Computed values

compound & case & functional & Bader charge of the reacting Ru atom at the transition state [e] & Bader charge of the reacting C atom at the transition state [e] & Bader charge of the reacting H atom at the transition state [e] \\
\hline
bare Ru(0001) surface & reaction Hf(OiPr)4 → C12H27HfO4* + H* (by C-H scission; Hf(OiPr)4 = tetraisopropoxohafnium) at a full inhibitor layer of aniline (bound by aniline → C6H6N* + ½ H2; 1.9 per nm²), less one molecule per cell,, 1.57 nm² of surface per supercell & r2SCAN+rVV10 & 0.06 & 0.45 & -0.06 \\